DFT results

Crystal; Space group; Case; Theory; Vacuum work function [eV]
PdBr3; C2/m; sheet, 1 layer; r2SCAN+D3(BJ); 5.87
(010) ordered MoSi1.5Ge0.5 surface; Amm2, #38; t_film = 4.6 Å; PBEsol; 4.33
(110) LaZrPd2 surface; P4/mmm, #123; t_film = 7.1 Å; AM05; 2.41
(11-20) SrMgCu2Zn2 surface; P-3m1, #164; t_film = 4.3 Å; HSE06; 3.45